With DFT-LDA, we obtain for ZrTiS4 (P-3m1) a formation energy of -1.54 eV/atom.
Calculations on LuIn2GaO6 (lutetium indium gallium oxide) (P-6m2) with DFT (r2SCAN) yield an elastic constant C33 of 256.3 GPa, an elastic constant C44 of 69.87 GPa, a Poisson's ratio (Hill average) of 0.344, a longitudinal speed of sound in a polycrystal of 5.819 km/s, a transverse speed of sound in a polycrystal of 2.837 km/s and an elastic Debye temperature of 405.9 K.
With PET-OMat-S (machine-learned potential), we obtain for the Ru-Ta compound RuTa4 (I4/mmm) (under an applied pressure of 3 GPa) a volume of 17.1 Å³/atom.
With PET-OMat-S (machine-learned potential), we obtain for TaWNb2P4 (Amm2) a volume of 15.7 Å³/atom.
With DFT (PBE), we obtain for NbRu (P4/mmm) (-1% uniaxial strain along [110]) a density of states within about 0.2 eV of the Fermi level of 1.156 states/eV per atom, a mean Fermi velocity of 4.685 10⁵ m/s, an energy relative to the unstrained cell of 0.829 meV/atom and a uniaxial stress, positive in tension of -1.540 GPa.
Calculations on In4Al2Sb2PN3 (Pm) (using the Ga4Al2Sb2PN3 cell parameters) with DFT (PBEsol) yield a density of states within about 0.4 eV of the Fermi level of 0.283 states/eV per atom.
With SevenNet-0 (machine-learned potential), we obtain for Mn6AgZnN2 (P4/mmm) (+2% uniaxial strain along [110]) a volume of 12.1 Å³/atom.
Calculations on K2Ca2AsBi (P4mm) (using the K2Ca2AsSb cell parameters) with PBE0@PBE yield a calculated band gap of 2.18 eV.
With PET-MAD-S 1.6 (machine-learned potential), we obtain for GeSi2 (Cm) a formation energy of 0.00 eV/atom.
With PET-OMAD-S (machine-learned potential), we obtain for Mg3Hg2ZnSe6 (magnesium mercury zinc selenide) (P3m1) an elastic constant C44 of 10.98 GPa.
With rigid-ion Morse (force field), we obtain for Mg2GeSiO6 (R3) a bulk modulus of 194 GPa.
Calculations on Ga3AlN4 (gallium aluminum nitride) (P3m1) (uniaxial strain ∥ [0001]: -1.5%) with HSE06@PBE yield a calculated band gap of 3.53 eV. Experiment gives Al0.25Ga0.75N (alloy) an optical gap of 4.2 eV (film, nanostructure, 10 K, approximate absorption edge, waveguide layer in GaN quantum dot heterostructure, photoluminescence excitation).